Simulation summary

Q: What does harmonic transition-state theory on r2SCAN+rVV10//rev-vdW-DF2 give for the reaction Ta((CH3)3CN)(N(CH3)2)2N* → Ta((CH3)3CN)(N(CH3)2)2* + N* on N-terminated ε-TaN(10-11) (remark: the same calculation in rev-vdW-DF2 missed its lab check on barriers; no saddle was found on the path)?
A: The log10 of the forward rate constant in s⁻¹ (200 °C) is 5.0, the log10 of the forward rate constant in s⁻¹ (300 °C) is 6.2, the log10 of the forward rate constant in s⁻¹ (400 °C) is 7.1 and the log10 of the backward rate constant in s⁻¹ (300 °C, per site at unit coverages) is 4.4.

Q: What does harmonic transition-state theory on r2SCAN+rVV10//rev-vdW-DF2 give for the reaction TiF* + H* → Ti* + HF* on Si-terminated C49-TiSi2(021) (axes a < c < b) (remark: the same calculation in rev-vdW-DF2 missed its lab check on barriers; only an estimate, as no saddle converged)?
A: The log10 of the forward rate constant in s⁻¹ (200 °C, per site at unit coverages) is -19.2, the log10 of the forward rate constant in s⁻¹ (300 °C, per site at unit coverages) is -13.7, the log10 of the forward rate constant in s⁻¹ (400 °C, per site at unit coverages) is -9.7 and the log10 of the backward rate constant in s⁻¹ (300 °C, per site at unit coverages) is 8.3.

Q: What does harmonic transition-state theory on r2SCAN+rVV10//rev-vdW-DF2 give for I atom transfer from adsorbed AlClI to the Al-terminated θ-CuAl2(001) surface, leaving AlCl* (remark: the same calculation in rev-vdW-DF2 missed its lab check on barriers; the saddle has no imaginary mode on a rigid slab)?
A: The log10 of the forward rate constant in s⁻¹ (200 °C) is 7.2, the log10 of the forward rate constant in s⁻¹ (300 °C) is 8.1, the log10 of the forward rate constant in s⁻¹ (400 °C) is 8.8 and the log10 of the backward rate constant in s⁻¹ (300 °C, per site at unit coverages) is 9.3.

Task: estimate the harmonic transition-state theory on optB88-vdW//rev-vdW-DF2 result for the surface reaction CH3O_ads → CH3_ads + O_ads on single-crystal Mo(110) (remark: the same calculation in rev-vdW-DF2 missed its lab check on barriers; a stray imaginary mode, so a lower structure may lie near).
Answer: log10 of the forward rate constant in s⁻¹ (200 °C) 2.3, log10 of the forward rate constant in s⁻¹ (300 °C) 4.3, log10 of the forward rate constant in s⁻¹ (400 °C) 5.8 and log10 of the backward rate constant in s⁻¹ (300 °C, per site at unit coverages) -9.0

Q: What does harmonic transition-state theory on optB88-vdW//rev-vdW-DF2 give for the reaction Ru(CH3C(CH2)CH3)F4* → RuF4* + CH3C(CH2)CH3* on Al-terminated RuAl(100) (remark: the same calculation in rev-vdW-DF2 missed its lab check on barriers; only an estimate, as no saddle converged)?
A: The log10 of the forward rate constant in s⁻¹ (200 °C) is 5.1, the log10 of the forward rate constant in s⁻¹ (300 °C) is 6.7, the log10 of the forward rate constant in s⁻¹ (400 °C) is 7.8 and the log10 of the backward rate constant in s⁻¹ (300 °C, per site at unit coverages) is 9.3.

Q: What does harmonic transition-state theory on optB88-vdW//rev-vdW-DF2 give for chlorine transfer from adsorbed Al(CH3CH(CH2)CH3)Cl to the Al-terminated Al3Ti(110) surface leaving adsorbed Al(CH3CH(CH2)CH3) (remark: the same calculation in rev-vdW-DF2 missed its lab check on barriers)?
A: The log10 of the forward rate constant in s⁻¹ (200 °C) is 10.3, the log10 of the forward rate constant in s⁻¹ (300 °C) is 10.7, the log10 of the forward rate constant in s⁻¹ (400 °C) is 11.0 and the log10 of the backward rate constant in s⁻¹ (300 °C, per site at unit coverages) is 12.9.

Q: What does harmonic transition-state theory on RPBE//rev-vdW-DF2 give for the reaction SiHCl2* → SiHCl* + Cl* on Si-terminated CoSi2(111)?
A: The log10 of the forward rate constant in s⁻¹ (200 °C) is 10.1, the log10 of the forward rate constant in s⁻¹ (300 °C) is 10.6, the log10 of the forward rate constant in s⁻¹ (400 °C) is 10.9 and the log10 of the backward rate constant in s⁻¹ (300 °C, per site at unit coverages) is 10.6.

Task: estimate the harmonic transition-state theory on r2SCAN+rVV10//rev-vdW-DF2 result for the reaction CH3C(CH2)O* → CH3C(CH)O* + H* on Ru(0001) (remark: the same calculation in rev-vdW-DF2 missed its lab check on barriers).
Answer: log10 of the forward rate constant in s⁻¹ (200 °C) 11.2, log10 of the forward rate constant in s⁻¹ (300 °C) 11.6, log10 of the forward rate constant in s⁻¹ (400 °C) 11.9 and log10 of the backward rate constant in s⁻¹ (300 °C, per site at unit coverages) 7.0

Q: What does harmonic transition-state theory on RPBE//rev-vdW-DF2 give for the reaction Al(C2H5)F* → Al(C2H5)* + F* on Al/Ni-terminated NiAl(110)?
A: The log10 of the forward rate constant in s⁻¹ (200 °C) is 6.6, the log10 of the forward rate constant in s⁻¹ (300 °C) is 7.7, the log10 of the forward rate constant in s⁻¹ (400 °C) is 8.5 and the log10 of the backward rate constant in s⁻¹ (300 °C, per site at unit coverages) is 12.7.

Q: What does harmonic transition-state theory on RPBE//rev-vdW-DF2 give for the reaction CH3C(CH3)NC(CH3)(O)O* → CH3C(CH3)NC(CH3)O* + O* on Cu(111)?
A: The log10 of the forward rate constant in s⁻¹ (200 °C) is 10.9, the log10 of the forward rate constant in s⁻¹ (300 °C) is 11.2, the log10 of the forward rate constant in s⁻¹ (400 °C) is 11.5 and the log10 of the backward rate constant in s⁻¹ (300 °C, per site at unit coverages) is 13.1.

Q: What does harmonic transition-state theory on rev-vdW-DF2 give for the reaction ring-C6* → chain-C6* on Si-terminated IrSi(011) (axes b < a < c) (chain-C6: a chain of bare carbon atoms, ring-C6: a ring of bare carbon atoms) (remark: this method missed its lab check on barriers)?
A: The log10 of the forward rate constant in s⁻¹ (200 °C) is 4.3, the log10 of the forward rate constant in s⁻¹ (300 °C) is 6.0, the log10 of the forward rate constant in s⁻¹ (400 °C) is 7.2 and the log10 of the backward rate constant in s⁻¹ (300 °C) is 4.5.

Task: estimate the harmonic transition-state theory on RPBE//rev-vdW-DF2 result for cyclo[C(CH2CH3)(SiI3)CHCHCHCH](ads) → cyclo[C(CH2CH3)(SiI2)CHCHCHCH](ads) + I(ads) over Si-terminated NiSi2 (111) (remark: the barrier may be too low, as DFT didn't follow the whole path; the reactant is unbound in this method, so this means little).
Answer: log10 of the forward rate constant in s⁻¹ (200 °C) 3.2, log10 of the forward rate constant in s⁻¹ (300 °C) 4.9 and log10 of the forward rate constant in s⁻¹ (400 °C) 6.1

Task: estimate the harmonic transition-state theory on RPBE//rev-vdW-DF2 result for the reaction B2* → 2 B* on Al/Ir-terminated IrAl(110).
Answer: log10 of the forward rate constant in s⁻¹ (200 °C) 2.6, log10 of the forward rate constant in s⁻¹ (300 °C) 4.5, log10 of the forward rate constant in s⁻¹ (400 °C) 5.9 and log10 of the backward rate constant in s⁻¹ (300 °C, per site at unit coverages) -4.4

Q: What does harmonic transition-state theory on r2SCAN+rVV10//rev-vdW-DF2 give for CH3C(CH2)NH2(ads) → CH2C(CH2)NH2(ads) + H(ads) on Ni-terminated δ-Ni2Si(100) (axes b < a < c) (remark: the same calculation in rev-vdW-DF2 missed its lab check on barriers)?
A: The log10 of the forward rate constant in s⁻¹ (200 °C) is 4.6, the log10 of the forward rate constant in s⁻¹ (300 °C) is 6.2, the log10 of the forward rate constant in s⁻¹ (400 °C) is 7.3, the log10 of the backward rate constant in s⁻¹ (300 °C, per site at unit coverages) is 7.1 and the log10 of the reaction probability per collision from the gas (300 °C) is 0.0.

Q: What does harmonic transition-state theory on r2SCAN+rVV10//rev-vdW-DF2 give for the conversion of surface-bound IrF6 and AlH3 into surface-bound IrF5 and AlH3F on Ir(111) (remark: the same calculation in rev-vdW-DF2 missed its lab check on barriers; a bond is so stretched that an adsorbate may be little more than its pieces; the barrier may be far too high, as the path may not begin at the reactant's lowest pose)?
A: The log10 of the forward rate constant in s⁻¹ (200 °C, per site at unit coverages) is 8.7, the log10 of the forward rate constant in s⁻¹ (300 °C, per site at unit coverages) is 9.3, the log10 of the forward rate constant in s⁻¹ (400 °C, per site at unit coverages) is 9.8 and the log10 of the backward rate constant in s⁻¹ (300 °C, per site at unit coverages) is -20.5.

Task: estimate the harmonic transition-state theory on optB88-vdW//rev-vdW-DF2 result for *CH3CH(CH2)NC(CH3)NCH(CH3)CH3 + *O → *CH3CH(CH)NC(CH3)NCH(CH3)CH3 + *OH on Co(0001) (remark: the same calculation in rev-vdW-DF2 missed its lab check on barriers).
Answer: log10 of the forward rate constant in s⁻¹ (200 °C, per site at unit coverages) 1.3, log10 of the forward rate constant in s⁻¹ (300 °C, per site at unit coverages) 3.4, log10 of the forward rate constant in s⁻¹ (400 °C, per site at unit coverages) 4.9 and log10 of the backward rate constant in s⁻¹ (300 °C, per site at unit coverages) 4.4

Task: estimate the harmonic transition-state theory on r2SCAN+rVV10//rev-vdW-DF2 result for the reaction CH3NH2* → CH3NH* + H* on Al/Sc-terminated Al3Sc(111) (remark: the same calculation in rev-vdW-DF2 missed its lab check on barriers).
Answer: log10 of the forward rate constant in s⁻¹ (200 °C) 1.9, log10 of the forward rate constant in s⁻¹ (300 °C) 3.9, log10 of the forward rate constant in s⁻¹ (400 °C) 5.3, log10 of the backward rate constant in s⁻¹ (300 °C, per site at unit coverages) 0.1 and log10 of the reaction probability per collision from the gas (300 °C) -2.1

Q: What does harmonic transition-state theory on r2SCAN+rVV10//rev-vdW-DF2 give for the reaction CHOH* → COH* + H* on Si-terminated Mo3Si(110) (remark: the same calculation in rev-vdW-DF2 missed its lab check on barriers)?
A: The log10 of the forward rate constant in s⁻¹ (200 °C) is 5.4, the log10 of the forward rate constant in s⁻¹ (300 °C) is 6.9, the log10 of the forward rate constant in s⁻¹ (400 °C) is 8.0 and the log10 of the backward rate constant in s⁻¹ (300 °C, per site at unit coverages) is 10.0.

Task: estimate the harmonic transition-state theory on RPBE//rev-vdW-DF2 result for the dissociation of adsorbed SiF into adsorbed F and adsorbed Si on the Si-terminated Mo5Si3(110) surface (remark: the saddle has no imaginary mode on a rigid slab).
Answer: log10 of the forward rate constant in s⁻¹ (200 °C) -1.0, log10 of the forward rate constant in s⁻¹ (300 °C) 1.4, log10 of the forward rate constant in s⁻¹ (400 °C) 3.0 and log10 of the backward rate constant in s⁻¹ (300 °C, per site at unit coverages) 5.4

Q: What does harmonic transition-state theory on rev-vdW-DF2 give for the surface reaction Mo(NH3)I(ads) → Mo(NH3)(ads) + I(ads) on the Mo/N-terminated (001) plane of β-Mo2N (remark: this method missed its lab check on barriers)?
A: The log10 of the forward rate constant in s⁻¹ (200 °C) is 11.8, the log10 of the forward rate constant in s⁻¹ (300 °C) is 11.8, the log10 of the forward rate constant in s⁻¹ (400 °C) is 11.9 and the log10 of the backward rate constant in s⁻¹ (300 °C, per site at unit coverages) is 9.2.

Q: What does harmonic transition-state theory on RPBE//rev-vdW-DF2 give for the reaction MoH(Cp)* → MoH* + (Cp)* on Si-terminated tetragonal MoSi2(112) (remark: no saddle, and the path may rise further)?
A: The log10 of the forward rate constant in s⁻¹ (200 °C) is -4.2, the log10 of the forward rate constant in s⁻¹ (300 °C) is -1.3 and the log10 of the forward rate constant in s⁻¹ (400 °C) is 0.7.

Task: estimate the harmonic transition-state theory on rev-vdW-DF2 result for the reaction Rh(CH3C(O)CHC(CH2)O)(acac)* → Rh(acac)* + CH3C(O)CHC(CH2)O* on Rh(111) precovered with 2.5 I per nm² (1.57 nm² cell, acac: acetylacetonate) (remark: this method missed its lab check on clean surfaces' barriers; DFT didn't follow the whole path).
Answer: log10 of the forward rate constant in s⁻¹ (200 °C) -0.3, log10 of the forward rate constant in s⁻¹ (300 °C) 2.2, log10 of the forward rate constant in s⁻¹ (400 °C) 4.0 and log10 of the backward rate constant in s⁻¹ (300 °C, per site at unit coverages) 5.2

Q: What does harmonic transition-state theory on optB88-vdW//rev-vdW-DF2 give for breakdown of CNH2 already adsorbed on Al/Co-terminated CoAl(110) into NH2* and adsorbed C (remark: the same calculation in rev-vdW-DF2 missed its lab check on barriers)?
A: The log10 of the forward rate constant in s⁻¹ (200 °C) is -1.8, the log10 of the forward rate constant in s⁻¹ (300 °C) is 0.8, the log10 of the forward rate constant in s⁻¹ (400 °C) is 2.6 and the log10 of the backward rate constant in s⁻¹ (300 °C, per site at unit coverages) is 4.3.

Q: What does harmonic transition-state theory on rev-vdW-DF2 give for the reaction TiCpCl3* + H* → TiCl3* + CpH* on N/Ti-terminated TiN(100) (remark: this method missed its lab check on barriers; the saddle is only one stage's, and another may be higher; a lower minimum lies just before the saddle; DFT didn't follow the whole path)?
A: The log10 of the forward rate constant in s⁻¹ (200 °C, per site at unit coverages) is 11.6, the log10 of the forward rate constant in s⁻¹ (300 °C, per site at unit coverages) is 11.6 and the log10 of the forward rate constant in s⁻¹ (400 °C, per site at unit coverages) is 11.7.